First-principles data

Compound & Symmetry & System & Theory & Remark & Result \\
\hline
La2NiCu & P4/mmm & - & vdW-DF2 & - & density of electronic states g(E) within roughly 0.2 eV on either side of the Fermi level 1.140 states/eV per atom; avg. Fermi velocity v$_F$ 3.470 10⁵ m/s \\
MnCo$_4$Pd & P3m1, no. 156 & - & r2SCAN & - & density of electronic states g(E) within roughly 0.2 eV on either side of the Fermi level 0.596 states/eV per atom; spin polarisation in the vicinity of the Fermi level -56.31 %; maximum site-projected spin moment 3.483 μ_B \\
CaFeGe2 & Cmcm & - & PBEsol & - & density of electronic states g(E) within roughly 0.2 eV on either side of the Fermi level 0.819 states/eV per atom; maximum site-projected spin moment 1.272 μ_B \\
Fe5Pt4Mn & P4/mmm & - & r2SCAN & - & density of electronic states g(E) within roughly 0.2 eV on either side of the Fermi level 0.555 states/eV per atom; spin polarisation in the vicinity of the Fermi level -41.70 %; maximum site-projected spin moment 3.390 μ_B \\
B$_2$Al$_3$N$_3$P$_2$ & R3m, no. 160 & - & r2SCAN & - & density of electronic states g(E) within roughly 0.2 eV on either side of the Fermi level 0.092 states/eV per atom \\
ordered Sn$_{0.6}$Si$_{0.1}$Ge$_{0.3}$ & Imm2, no. 44 & - & PBEsol & - & density of electronic states g(E) within roughly 0.2 eV on either side of the Fermi level 0.112 states/eV per atom \\
Fe$_3$Pt$_4$Al & Pmmm, no. 47 & - & HSE06 & - & density of electronic states g(E) within roughly 0.2 eV on either side of the Fermi level 0.249 states/eV per atom; spin polarisation in the vicinity of the Fermi level -21.11 %; maximum site-projected spin moment 3.540 μ_B \\
BaPb$_5$ & P6/mmm, no. 191 & on the lattice of BaSn5 & WC & doubtful & density of electronic states g(E) within roughly 0.2 eV on either side of the Fermi level 0.432 states/eV per atom \\